Relaxed structures from a DFT study of these cases:
- a 2-atom W cluster on bare rutile TiO2(110)
- a single W adatom on bare rutile TiO2(110)
- a 3-atom W cluster on bare rutile TiO2(110)
- a 4-atom W cluster on bare rutile TiO2(110)
- a 5-atom W cluster on bare rutile TiO2(110)
- a 6-atom W cluster on bare rutile TiO2(110)

They can include metastable forms and reference structures, such as a clean host or a free molecule. Learned potentials proposed many of the starting structures, and made any amorphous part.

A slab (H12O78Ti36W3, net moment 1.4 μB), relaxed in PBEsol with the first 54 atoms held:
129
Lattice="10.9719 0 0 3.3121 10.4601 0 0 0 28.6" pbc="T T F"
H 0.693 0.504 2
H 3.074 2.247 2
H 5.455 3.991 2
H 7.836 5.734 2
H 10.216 7.477 2
H 12.597 9.221 2
H 6.2 1.511 2.433
O 2.484 1.582 2.391
O 4.865 3.325 2.391
H 8.581 3.255 2.433
H 10.962 4.998 2.433
O 7.245 5.068 2.391
H 2.371 6.741 2.433
O 9.626 6.812 2.391
H 4.751 8.485 2.433
O 12.007 8.555 2.391
H 7.132 10.228 2.433
O 3.415 10.298 2.391
O 6.676 0.872 3.001
O 9.057 2.615 3.001
O 11.438 4.358 3.001
O 2.846 6.102 3.001
O 5.227 7.845 3.001
O 7.608 9.588 3.001
Ti 0 0 4.27
Ti 5.486 0 4.27
O 9.032 0.152 4.27
O 4.321 1.591 4.27
Ti 2.381 1.743 4.27
Ti 7.867 1.743 4.27
O 11.413 1.895 4.27
O 6.701 3.335 4.27
Ti 4.761 3.487 4.27
Ti 10.247 3.487 4.27
O 2.821 3.639 4.27
O 9.082 5.078 4.27
Ti 1.656 5.23 4.27
Ti 7.142 5.23 4.27
O 5.202 5.382 4.27
O 11.463 6.822 4.27
Ti 4.037 6.973 4.27
Ti 9.523 6.973 4.27
O 7.583 7.125 4.27
O 2.871 8.565 4.27
Ti 6.417 8.717 4.27
Ti 11.903 8.717 4.27
O 9.964 8.869 4.27
O 5.252 10.308 4.27
O 6.676 0.872 5.538
O 9.057 2.615 5.538
O 11.438 4.358 5.538
O 2.846 6.102 5.538
O 5.227 7.845 5.538
O 7.608 9.588 5.538
O 2.395 1.73 6.312
O 4.786 3.48 6.298
O 7.189 5.238 6.298
O 9.527 6.949 6.305
O 11.915 8.701 6.3
O 3.333 10.452 6.31
Ti 3.636 2.62 7.438
Ti 13.085 9.536 7.421
Ti 1.219 0.849 7.467
O 11.021 2.435 7.545
O 2.432 4.188 7.543
Ti 11.471 4.34 7.521
Ti 6.058 4.394 7.452
Ti 10.662 7.767 7.505
Ti 7.636 9.582 7.521
O 8.636 0.699 7.553
O 4.745 1.03 7.553
Ti 9.067 2.586 7.575
O 7.131 2.761 7.572
O 9.523 4.495 7.594
O 4.802 5.94 7.56
Ti 8.386 6.098 7.649
O 11.893 6.24 7.575
O 7.178 7.696 7.579
Ti 5.237 7.815 7.577
O 3.291 7.998 7.562
O 9.558 9.43 7.562
O 5.666 9.748 7.555
Ti 6.698 0.854 7.716
Ti 2.863 6.082 7.716
O 4.739 3.455 8.839
O 7.131 5.205 8.807
O 9.57 6.991 8.823
O 11.945 8.732 8.837
O 2.389 1.733 8.865
O 3.325 10.453 8.864
O 11.539 4.291 9.527
O 7.598 9.671 9.525
O 6.698 0.861 9.598
O 9.081 2.54 9.555
O 2.868 6.092 9.598
O 5.188 7.857 9.554
Ti 2.405 1.74 10.641
Ti 4.723 3.438 10.617
Ti 10.391 3.366 10.641
Ti 11.945 8.726 10.61
Ti 6.368 8.86 10.643
Ti 14.273 10.431 10.636
Ti 7.045 5.135 10.745
O 9.117 5.063 10.705
O 7.599 7.133 10.708
O 6.595 3.262 10.919
O 5.124 5.273 10.925
O 11.56 6.898 10.949
O 9.097 0.142 11.038
O 4.264 1.563 11.029
Ti 7.828 1.71 11.041
O 11.447 1.832 11.025
O 2.799 3.565 11.035
Ti 4.014 6.918 11.041
Ti 9.596 7.007 10.966
O 2.903 8.6 11.033
O 10.088 8.91 10.954
O 5.223 10.331 11.02
Ti 12.596 5.22 11.058
Ti 8.799 10.406 11.057
O 11.224 4.425 12.046
O 7.627 9.34 12.045
O 6.675 0.852 12.136
O 8.969 2.848 12.146
O 2.847 6.079 12.137
O 5.444 7.663 12.145
W 8.854 4.82 12.624
W 7.288 6.951 12.626
W 9.529 6.957 13.453

A slab (H12O78Ti36W3, net moment 1.4 μB), relaxed in rev-vdW-DF2 with the first 54 atoms held:
129
Lattice="10.9719 0 0 3.3121 10.4601 0 0 0 28.6" pbc="T T F"
H 0.693 0.504 2
H 3.074 2.247 2
H 5.455 3.991 2
H 7.836 5.734 2
H 10.216 7.477 2
H 12.597 9.221 2
H 6.2 1.511 2.433
O 2.484 1.582 2.391
O 4.865 3.325 2.391
H 8.581 3.255 2.433
H 10.962 4.998 2.433
O 7.245 5.068 2.391
H 2.371 6.741 2.433
O 9.626 6.812 2.391
H 4.751 8.485 2.433
O 12.007 8.555 2.391
H 7.132 10.228 2.433
O 3.415 10.298 2.391
O 6.676 0.872 3.001
O 9.057 2.615 3.001
O 11.438 4.358 3.001
O 2.846 6.102 3.001
O 5.227 7.845 3.001
O 7.608 9.588 3.001
Ti 0 0 4.27
Ti 5.486 0 4.27
O 9.032 0.152 4.27
O 4.321 1.591 4.27
Ti 2.381 1.743 4.27
Ti 7.867 1.743 4.27
O 11.413 1.895 4.27
O 6.701 3.335 4.27
Ti 4.761 3.487 4.27
Ti 10.247 3.487 4.27
O 2.821 3.639 4.27
O 9.082 5.078 4.27
Ti 1.656 5.23 4.27
Ti 7.142 5.23 4.27
O 5.202 5.382 4.27
O 11.463 6.822 4.27
Ti 4.037 6.973 4.27
Ti 9.523 6.973 4.27
O 7.583 7.125 4.27
O 2.871 8.565 4.27
Ti 6.417 8.717 4.27
Ti 11.903 8.717 4.27
O 9.964 8.869 4.27
O 5.252 10.308 4.27
O 6.676 0.872 5.538
O 9.057 2.615 5.538
O 11.438 4.358 5.538
O 2.846 6.102 5.538
O 5.227 7.845 5.538
O 7.608 9.588 5.538
O 2.399 1.724 6.322
O 4.79 3.476 6.31
O 7.187 5.233 6.311
O 9.531 6.95 6.319
O 11.918 8.695 6.311
O 3.338 10.446 6.32
Ti 13.07 9.554 7.439
Ti 1.203 0.872 7.49
Ti 3.623 2.639 7.457
Ti 6.049 4.41 7.478
Ti 11.461 4.358 7.533
Ti 10.65 7.782 7.535
Ti 7.623 9.596 7.533
O 8.639 0.694 7.576
O 4.746 1.028 7.58
O 11.024 2.432 7.562
Ti 9.055 2.599 7.598
O 7.13 2.758 7.599
O 2.434 4.184 7.564
O 9.523 4.494 7.61
O 4.804 5.935 7.586
O 11.895 6.24 7.601
O 7.181 7.692 7.598
Ti 5.227 7.829 7.599
O 3.291 7.995 7.591
O 9.561 9.426 7.586
O 5.668 9.746 7.578
Ti 8.374 6.12 7.675
Ti 6.689 0.858 7.767
Ti 2.862 6.091 7.767
O 7.136 5.207 8.847
O 2.388 1.73 8.9
O 4.74 3.453 8.872
O 9.565 6.988 8.862
O 11.945 8.729 8.871
O 3.327 10.452 8.899
O 6.701 0.854 9.645
O 9.085 2.543 9.593
O 11.533 4.291 9.565
O 2.868 6.088 9.646
O 5.196 7.851 9.595
O 7.605 9.657 9.566
Ti 2.402 1.733 10.685
Ti 4.726 3.435 10.657
Ti 10.387 3.375 10.684
Ti 11.945 8.72 10.651
Ti 6.381 8.847 10.685
Ti 3.308 10.431 10.678
Ti 7.051 5.133 10.795
O 9.121 5.056 10.785
O 7.599 7.131 10.789
O 6.602 3.258 10.964
O 5.127 5.273 10.973
O 11.561 6.889 10.993
Ti 9.599 7.003 11.046
O 10.086 8.906 11.003
O 9.096 0.139 11.087
O 4.269 1.561 11.076
Ti 7.838 1.703 11.113
O 11.446 1.831 11.077
O 2.803 3.563 11.083
Ti 12.604 5.21 11.124
Ti 4.019 6.922 11.113
O 2.905 8.593 11.081
O 5.227 10.323 11.07
Ti 8.797 10.407 11.123
O 11.243 4.412 12.116
O 7.625 9.355 12.116
O 6.678 0.851 12.216
O 8.97 2.831 12.223
O 2.85 6.077 12.217
O 5.434 7.661 12.225
W 8.846 4.81 12.725
W 7.281 6.938 12.728
W 9.536 6.957 13.547

A slab (H12O78Ti36W3), relaxed in PBEsol with the first 54 atoms held:
129
Lattice="10.9719 0 0 3.3121 10.4601 0 0 0 28.6" pbc="T T F"
H 0.693 0.504 2
H 3.074 2.247 2
H 5.455 3.991 2
H 7.836 5.734 2
H 10.216 7.477 2
H 12.597 9.221 2
H 6.2 1.511 2.433
O 2.484 1.582 2.391
O 4.865 3.325 2.391
H 8.581 3.255 2.433
H 10.962 4.998 2.433
O 7.245 5.068 2.391
H 2.371 6.741 2.433
O 9.626 6.812 2.391
H 4.751 8.485 2.433
O 12.007 8.555 2.391
H 7.132 10.228 2.433
O 3.415 10.298 2.391
O 6.676 0.872 3.001
O 9.057 2.615 3.001
O 11.438 4.358 3.001
O 2.846 6.102 3.001
O 5.227 7.845 3.001
O 7.608 9.588 3.001
Ti 0 0 4.27
Ti 5.486 0 4.27
O 9.032 0.152 4.27
O 4.321 1.591 4.27
Ti 2.381 1.743 4.27
Ti 7.867 1.743 4.27
O 11.413 1.895 4.27
O 6.701 3.335 4.27
Ti 4.761 3.487 4.27
Ti 10.247 3.487 4.27
O 2.821 3.639 4.27
O 9.082 5.078 4.27
Ti 1.656 5.23 4.27
Ti 7.142 5.23 4.27
O 5.202 5.382 4.27
O 11.463 6.822 4.27
Ti 4.037 6.973 4.27
Ti 9.523 6.973 4.27
O 7.583 7.125 4.27
O 2.871 8.565 4.27
Ti 6.417 8.717 4.27
Ti 11.903 8.717 4.27
O 9.964 8.869 4.27
O 5.252 10.308 4.27
O 6.676 0.872 5.538
O 9.057 2.615 5.538
O 11.438 4.358 5.538
O 2.846 6.102 5.538
O 5.227 7.845 5.538
O 7.608 9.588 5.538
O 2.407 1.737 6.325
O 4.774 3.47 6.325
O 7.154 5.212 6.31
O 9.55 6.965 6.292
O 11.921 8.7 6.292
O 3.34 10.454 6.31
Ti 1.2 0.848 7.465
Ti 6.705 0.871 7.539
Ti 3.595 2.598 7.492
Ti 11.448 4.329 7.538
Ti 5.987 4.354 7.463
Ti 2.879 6.093 7.539
Ti 8.389 6.114 7.454
Ti 13.078 9.548 7.45
Ti 7.609 9.569 7.538
O 8.635 0.708 7.568
O 4.74 1.029 7.565
O 11.016 2.44 7.556
O 7.126 2.773 7.567
O 2.431 4.183 7.557
O 9.508 4.505 7.579
O 4.813 5.931 7.557
O 11.894 6.243 7.584
O 7.184 7.678 7.568
Ti 10.734 7.827 7.554
O 3.301 7.993 7.58
O 9.562 9.429 7.573
O 5.67 9.74 7.566
Ti 9.073 2.605 7.745
Ti 5.242 7.833 7.745
O 9.513 6.951 8.785
O 11.942 8.73 8.785
O 0.047 0.019 8.862
O 2.399 1.741 8.891
O 4.77 3.477 8.891
O 7.125 5.202 8.859
O 6.681 0.958 9.555
O 9.075 2.605 9.63
O 11.47 4.242 9.553
O 2.957 6.044 9.555
O 5.246 7.836 9.63
O 7.534 9.617 9.552
Ti 0.068 0.029 10.639
Ti 5.437 0.073 10.607
Ti 1.733 5.132 10.607
Ti 7.107 5.184 10.639
O 11.481 6.808 10.576
O 9.978 8.86 10.577
Ti 2.392 1.73 10.677
Ti 4.782 3.48 10.677
Ti 9.461 6.906 10.661
Ti 12.002 8.766 10.657
O 9.143 0.155 10.936
O 9.002 5.052 10.93
O 7.557 7.027 10.938
O 2.932 8.64 10.929
O 4.325 1.597 11.048
Ti 7.903 1.7 11.081
O 11.488 1.906 11.069
O 6.659 3.304 11.067
Ti 10.238 3.507 11.079
O 2.85 3.612 11.052
O 5.181 5.321 11.071
Ti 4.027 6.991 11.082
Ti 6.454 8.673 11.078
O 5.306 10.347 11.065
O 6.835 0.471 12.109
O 11.314 4.737 12.108
O 2.534 6.344 12.11
O 7.953 9.327 12.107
O 9.07 2.607 12.153
O 5.241 7.835 12.153
W 11.521 6.751 12.655
W 9.936 8.917 12.655
W 10.725 7.831 14.546

A slab (H12O78Ti36W3), relaxed in rev-vdW-DF2 with the first 54 atoms held:
129
Lattice="10.9719 0 0 3.3121 10.4601 0 0 0 28.6" pbc="T T F"
H 0.693 0.504 2
H 3.074 2.247 2
H 5.455 3.991 2
H 7.836 5.734 2
H 10.216 7.477 2
H 12.597 9.221 2
H 6.2 1.511 2.433
O 2.484 1.582 2.391
O 4.865 3.325 2.391
H 8.581 3.255 2.433
H 10.962 4.998 2.433
O 7.245 5.068 2.391
H 2.371 6.741 2.433
O 9.626 6.812 2.391
H 4.751 8.485 2.433
O 12.007 8.555 2.391
H 7.132 10.228 2.433
O 3.415 10.298 2.391
O 6.676 0.872 3.001
O 9.057 2.615 3.001
O 11.438 4.358 3.001
O 2.846 6.102 3.001
O 5.227 7.845 3.001
O 7.608 9.588 3.001
Ti 0 0 4.27
Ti 5.486 0 4.27
O 9.032 0.152 4.27
O 4.321 1.591 4.27
Ti 2.381 1.743 4.27
Ti 7.867 1.743 4.27
O 11.413 1.895 4.27
O 6.701 3.335 4.27
Ti 4.761 3.487 4.27
Ti 10.247 3.487 4.27
O 2.821 3.639 4.27
O 9.082 5.078 4.27
Ti 1.656 5.23 4.27
Ti 7.142 5.23 4.27
O 5.202 5.382 4.27
O 11.463 6.822 4.27
Ti 4.037 6.973 4.27
Ti 9.523 6.973 4.27
O 7.583 7.125 4.27
O 2.871 8.565 4.27
Ti 6.417 8.717 4.27
Ti 11.903 8.717 4.27
O 9.964 8.869 4.27
O 5.252 10.308 4.27
O 6.676 0.872 5.538
O 9.057 2.615 5.538
O 11.438 4.358 5.538
O 2.846 6.102 5.538
O 5.227 7.845 5.538
O 7.608 9.588 5.538
O 2.408 1.734 6.337
O 4.776 3.469 6.337
O 7.157 5.212 6.324
O 9.545 6.96 6.305
O 11.925 8.702 6.306
O 3.34 10.45 6.323
Ti 1.198 0.852 7.484
Ti 3.589 2.605 7.518
Ti 5.982 4.355 7.487
Ti 8.384 6.114 7.482
Ti 13.081 9.553 7.484
O 8.637 0.704 7.598
Ti 6.702 0.876 7.555
O 4.741 1.028 7.588
O 11.019 2.437 7.584
O 7.128 2.771 7.596
O 2.432 4.18 7.574
Ti 11.441 4.333 7.552
O 9.508 4.503 7.613
O 4.814 5.928 7.583
Ti 2.878 6.097 7.555
O 11.895 6.242 7.601
O 7.186 7.676 7.598
Ti 10.731 7.836 7.562
O 3.301 7.993 7.611
O 9.563 9.426 7.587
Ti 7.605 9.571 7.552
O 5.67 9.739 7.595
Ti 9.073 2.602 7.812
Ti 5.244 7.831 7.812
O 9.521 6.955 8.821
O 11.937 8.724 8.824
O 0.044 0.016 8.896
O 2.401 1.739 8.926
O 4.772 3.475 8.927
O 7.125 5.2 8.898
O 6.681 0.953 9.599
O 11.471 4.246 9.594
O 2.954 6.041 9.599
O 7.539 9.613 9.594
O 9.078 2.597 9.679
O 5.249 7.828 9.679
Ti 5.441 0.064 10.647
Ti 1.729 5.133 10.649
O 11.486 6.801 10.645
O 9.978 8.861 10.647
Ti 0.066 0.023 10.684
Ti 2.396 1.729 10.723
Ti 4.779 3.474 10.724
Ti 7.109 5.179 10.687
Ti 9.462 6.902 10.699
Ti 11.993 8.755 10.703
O 9.138 0.151 10.986
O 9.01 5.046 10.974
O 7.558 7.029 10.983
O 2.93 8.629 10.978
O 4.327 1.591 11.109
O 11.486 1.9 11.126
O 6.661 3.298 11.119
O 2.849 3.609 11.114
O 5.181 5.319 11.124
O 5.305 10.341 11.12
Ti 7.894 1.692 11.163
Ti 10.248 3.501 11.157
Ti 4.022 6.979 11.163
Ti 6.457 8.677 11.157
O 6.83 0.483 12.193
O 9.074 2.599 12.236
O 11.316 4.72 12.182
O 2.547 6.331 12.191
O 5.24 7.835 12.236
O 7.941 9.33 12.183
W 11.515 6.749 12.753
W 9.935 8.908 12.753
W 10.707 7.815 14.657

A slab (H12O78Ti36W4, net moment 4 μB), relaxed in r2SCAN+rVV10 with the first 54 atoms held:
130
Lattice="10.9719 0 0 3.3121 10.4601 0 0 0 28.6" pbc="T T F"
H 0.693 0.504 2
H 3.074 2.247 2
H 5.455 3.991 2
H 7.836 5.734 2
H 10.216 7.477 2
H 12.597 9.221 2
H 6.2 1.511 2.433
O 2.484 1.582 2.391
O 4.865 3.325 2.391
H 8.581 3.255 2.433
H 10.962 4.998 2.433
O 7.245 5.068 2.391
H 2.371 6.741 2.433
O 9.626 6.812 2.391
H 4.751 8.485 2.433
O 12.007 8.555 2.391
H 7.132 10.228 2.433
O 3.415 10.298 2.391
O 6.676 0.872 3.001
O 9.057 2.615 3.001
O 11.438 4.358 3.001
O 2.846 6.102 3.001
O 5.227 7.845 3.001
O 7.608 9.588 3.001
Ti 0 0 4.27
Ti 5.486 0 4.27
O 9.032 0.152 4.27
O 4.321 1.591 4.27
Ti 2.381 1.743 4.27
Ti 7.867 1.743 4.27
O 11.413 1.895 4.27
O 6.701 3.335 4.27
Ti 4.761 3.487 4.27
Ti 10.247 3.487 4.27
O 2.821 3.639 4.27
O 9.082 5.078 4.27
Ti 1.656 5.23 4.27
Ti 7.142 5.23 4.27
O 5.202 5.382 4.27
O 11.463 6.822 4.27
Ti 4.037 6.973 4.27
Ti 9.523 6.973 4.27
O 7.583 7.125 4.27
O 2.871 8.565 4.27
Ti 6.417 8.717 4.27
Ti 11.903 8.717 4.27
O 9.964 8.869 4.27
O 5.252 10.308 4.27
O 6.676 0.872 5.538
O 9.057 2.615 5.538
O 11.438 4.358 5.538
O 2.846 6.102 5.538
O 5.227 7.845 5.538
O 7.608 9.588 5.538
O 2.388 1.722 6.306
O 4.781 3.474 6.302
O 7.175 5.229 6.305
O 9.549 6.972 6.298
O 11.926 8.707 6.293
O 3.328 10.44 6.302
Ti 3.573 2.595 7.441
Ti 5.996 4.372 7.44
Ti 1.161 0.814 7.478
Ti 6.674 0.848 7.525
O 4.737 1.022 7.536
O 11.005 2.444 7.541
O 7.129 2.779 7.548
O 2.419 4.176 7.541
O 9.516 4.512 7.55
O 4.814 5.931 7.523
Ti 2.877 6.11 7.523
Ti 8.407 6.151 7.482
Ti 10.787 7.845 7.529
O 8.626 0.725 7.572
Ti 9.064 2.64 7.573
Ti 11.461 4.319 7.59
O 11.897 6.231 7.582
O 7.191 7.686 7.574
O 3.307 7.979 7.583
O 9.556 9.434 7.572
Ti 13.07 9.587 7.553
O 5.671 9.727 7.582
Ti 5.247 7.835 7.672
Ti 7.615 9.581 7.665
O 9.529 6.948 8.847
O 11.921 8.71 8.777
O 0.023 0.008 8.854
O 2.408 1.735 8.855
O 4.772 3.48 8.856
O 7.138 5.223 8.851
O 6.598 0.938 9.499
O 2.959 6.012 9.501
O 9.072 2.702 9.568
O 11.456 4.249 9.576
O 5.286 7.785 9.592
O 7.575 9.628 9.59
Ti 2.412 1.723 10.633
Ti 7.794 1.853 10.627
Ti 4.771 3.477 10.631
Ti 1.778 5.115 10.639
Ti 7.137 5.229 10.631
Ti 0.107 0.077 10.744
O 9.02 0.194 10.673
O 11.505 6.76 10.67
Ti 9.452 6.877 10.728
Ti 11.916 8.709 10.748
Ti 5.416 0.058 10.919
Ti 4.144 6.909 10.938
O 2.978 8.584 10.914
O 9.889 8.83 10.874
O 11.51 1.935 11.039
O 6.676 3.347 10.996
O 2.875 3.608 11.009
O 9.008 5.019 11.025
O 7.562 7.071 11.014
O 5.307 10.335 11.031
O 4.337 1.642 11.07
Ti 10.269 3.482 11.139
O 5.222 5.311 11.069
Ti 6.442 8.709 11.105
O 6.838 0.748 12.046
O 2.715 6.196 12.045
O 9.134 2.339 12.134
O 11.372 4.623 12.147
O 5.142 7.885 12.16
O 7.762 9.509 12.159
W 8.922 0.216 12.666
W 11.569 6.747 12.664
W 10.437 8.878 12.828
W 13.351 8.544 12.858

A slab (H12O78Ti36W4, net moment 4 μB), relaxed in r2SCAN+rVV10 with the first 54 atoms held:
130
Lattice="10.9719 0 0 3.3121 10.4601 0 0 0 28.6" pbc="T T F"
H 0.693 0.504 2
H 3.074 2.247 2
H 5.455 3.991 2
H 7.836 5.734 2
H 10.216 7.477 2
H 12.597 9.221 2
H 6.2 1.511 2.433
O 2.484 1.582 2.391
O 4.865 3.325 2.391
H 8.581 3.255 2.433
H 10.962 4.998 2.433
O 7.245 5.068 2.391
H 2.371 6.741 2.433
O 9.626 6.812 2.391
H 4.751 8.485 2.433
O 12.007 8.555 2.391
H 7.132 10.228 2.433
O 3.415 10.298 2.391
O 6.676 0.872 3.001
O 9.057 2.615 3.001
O 11.438 4.358 3.001
O 2.846 6.102 3.001
O 5.227 7.845 3.001
O 7.608 9.588 3.001
Ti 0 0 4.27
Ti 5.486 0 4.27
O 9.032 0.152 4.27
O 4.321 1.591 4.27
Ti 2.381 1.743 4.27
Ti 7.867 1.743 4.27
O 11.413 1.895 4.27
O 6.701 3.335 4.27
Ti 4.761 3.487 4.27
Ti 10.247 3.487 4.27
O 2.821 3.639 4.27
O 9.082 5.078 4.27
Ti 1.656 5.23 4.27
Ti 7.142 5.23 4.27
O 5.202 5.382 4.27
O 11.463 6.822 4.27
Ti 4.037 6.973 4.27
Ti 9.523 6.973 4.27
O 7.583 7.125 4.27
O 2.871 8.565 4.27
Ti 6.417 8.717 4.27
Ti 11.903 8.717 4.27
O 9.964 8.869 4.27
O 5.252 10.308 4.27
O 6.676 0.872 5.538
O 9.057 2.615 5.538
O 11.438 4.358 5.538
O 2.846 6.102 5.538
O 5.227 7.845 5.538
O 7.608 9.588 5.538
O 2.406 1.736 6.305
O 4.782 3.47 6.291
O 7.157 5.202 6.295
O 9.537 6.95 6.303
O 11.932 8.702 6.303
O 3.351 10.457 6.31
Ti 10.714 7.826 7.437
Ti 13.146 9.591 7.439
O 8.645 0.699 7.514
Ti 1.266 0.915 7.501
Ti 6.712 0.873 7.521
Ti 3.634 2.61 7.538
Ti 5.927 4.34 7.541
Ti 8.301 6.042 7.47
Ti 2.845 6.076 7.524
O 11.88 6.249 7.54
O 7.177 7.671 7.528
O 9.566 9.405 7.528
O 4.753 0.997 7.582
O 11.023 2.455 7.563
Ti 9.088 2.596 7.644
O 7.14 2.748 7.587
O 2.413 4.204 7.565
O 9.504 4.495 7.585
O 4.797 5.953 7.569
Ti 5.24 7.855 7.6
O 3.303 8.006 7.557
Ti 7.625 9.555 7.556
O 5.689 9.739 7.556
Ti 11.447 4.353 7.675
O 4.764 3.485 8.775
O 7.163 5.249 8.833
O 9.554 6.97 8.845
O 2.381 1.725 8.87
O 11.921 8.708 8.857
O 3.313 10.456 8.86
O 6.791 0.763 9.493
O 2.769 6.154 9.506
O 9.141 2.526 9.585
O 11.424 4.374 9.599
O 5.247 7.922 9.588
O 7.628 9.461 9.557
Ti 9.565 6.952 10.622
Ti 11.931 8.694 10.632
Ti 8.886 10.301 10.617
Ti 3.317 10.458 10.643
O 4.367 1.521 10.671
Ti 4.791 3.461 10.746
Ti 7.249 5.301 10.713
O 5.197 5.414 10.67
Ti 3.932 7.042 10.657
Ti 2.308 1.645 10.764
O 6.806 3.339 10.802
Ti 7.973 1.641 10.878
O 2.749 3.588 10.973
O 9.136 5.107 10.974
Ti 12.547 5.251 10.958
O 7.694 7.152 11.02
O 2.857 8.571 11.009
O 10.027 8.832 10.997
O 5.189 10.243 11.048
O 9.053 0.074 11.08
O 11.385 1.84 11.066
Ti 10.236 3.466 11.104
O 11.479 6.864 11.06
Ti 6.414 8.68 11.131
O 6.552 0.98 12.043
O 3.011 5.988 12.05
O 7.582 9.829 12.118
O 8.87 2.704 12.153
O 11.507 4.313 12.161
O 5.343 7.544 12.158
W 4.514 1.483 12.662
W 5.18 5.411 12.661
W 6.344 3.281 12.771
W 3.42 3.624 12.898

A slab (H12O78Ti36W4, net moment 2 μB), relaxed in r2SCAN+rVV10 with the first 54 atoms held:
130
Lattice="10.9719 0 0 3.3121 10.4601 0 0 0 28.6" pbc="T T F"
H 0.693 0.504 2
H 3.074 2.247 2
H 5.455 3.991 2
H 7.836 5.734 2
H 10.216 7.477 2
H 12.597 9.221 2
H 6.2 1.511 2.433
O 2.484 1.582 2.391
O 4.865 3.325 2.391
H 8.581 3.255 2.433
H 10.962 4.998 2.433
O 7.245 5.068 2.391
H 2.371 6.741 2.433
O 9.626 6.812 2.391
H 4.751 8.485 2.433
O 12.007 8.555 2.391
H 7.132 10.228 2.433
O 3.415 10.298 2.391
O 6.676 0.872 3.001
O 9.057 2.615 3.001
O 11.438 4.358 3.001
O 2.846 6.102 3.001
O 5.227 7.845 3.001
O 7.608 9.588 3.001
Ti 0 0 4.27
Ti 5.486 0 4.27
O 9.032 0.152 4.27
O 4.321 1.591 4.27
Ti 2.381 1.743 4.27
Ti 7.867 1.743 4.27
O 11.413 1.895 4.27
O 6.701 3.335 4.27
Ti 4.761 3.487 4.27
Ti 10.247 3.487 4.27
O 2.821 3.639 4.27
O 9.082 5.078 4.27
Ti 1.656 5.23 4.27
Ti 7.142 5.23 4.27
O 5.202 5.382 4.27
O 11.463 6.822 4.27
Ti 4.037 6.973 4.27
Ti 9.523 6.973 4.27
O 7.583 7.125 4.27
O 2.871 8.565 4.27
Ti 6.417 8.717 4.27
Ti 11.903 8.717 4.27
O 9.964 8.869 4.27
O 5.252 10.308 4.27
O 6.676 0.872 5.538
O 9.057 2.615 5.538
O 11.438 4.358 5.538
O 2.846 6.102 5.538
O 5.227 7.845 5.538
O 7.608 9.588 5.538
O 2.424 1.714 6.298
O 4.795 3.466 6.319
O 7.172 5.206 6.32
O 9.557 6.948 6.308
O 11.951 8.694 6.301
O 3.322 10.422 6.286
Ti 1.157 0.802 7.433
Ti 8.398 6.101 7.448
Ti 6.676 0.852 7.536
O 11.006 2.442 7.534
Ti 3.57 2.581 7.451
O 2.427 4.173 7.516
Ti 5.979 4.346 7.478
O 4.819 5.92 7.538
Ti 2.855 6.08 7.541
O 7.195 7.665 7.523
Ti 5.261 7.829 7.535
Ti 10.803 7.878 7.492
O 9.564 9.425 7.517
O 8.635 0.724 7.559
O 4.746 1.008 7.594
Ti 9.079 2.605 7.556
O 7.122 2.755 7.568
O 9.524 4.513 7.579
O 11.898 6.231 7.609
O 3.314 7.962 7.607
Ti 13.09 9.571 7.624
O 5.701 9.72 7.589
Ti 11.468 4.322 7.676
Ti 7.641 9.546 7.699
O 0.069 0.005 8.775
O 2.395 1.791 8.849
O 11.849 8.74 8.81
O 4.79 3.478 8.879
O 7.165 5.206 8.882
O 9.486 7 8.868
O 2.91 5.915 9.535
O 5.379 7.751 9.54
O 6.667 0.82 9.551
O 9.051 2.676 9.552
O 11.479 4.256 9.594
O 7.708 9.485 9.608
O 2.945 8.451 10.499
Ti 7.869 1.718 10.636
Ti 2.411 1.785 10.625
Ti 4.133 6.85 10.593
Ti 9.546 6.919 10.647
O 9.195 0.242 10.665
Ti 4.802 3.453 10.659
Ti 7.204 5.166 10.662
Ti 3.563 10.288 10.67
O 11.428 6.74 10.813
Ti 11.972 8.671 10.84
O 5.438 10.36 10.842
O 4.367 1.6 11.013
O 11.532 1.821 11.036
O 6.718 3.302 11.014
Ti 10.354 3.461 11.011
O 9.089 5.046 11.027
Ti 1.678 5.245 11.04
O 5.271 5.31 11.032
Ti 8.722 10.394 11.022
O 2.929 3.614 11.064
O 7.578 7.004 11.084
Ti 6.422 8.627 11.098
O 9.93 8.682 11.275
O 6.846 0.614 12.112
O 11.473 4.337 12.126
O 2.768 6.366 12.098
O 4.947 8.01 12.082
O 9.172 2.388 12.164
O 7.587 9.553 12.169
W 9.68 0.541 12.73
W 2.836 8.379 12.715
W 11.154 9.518 13.046
W 13.06 9.464 14.67
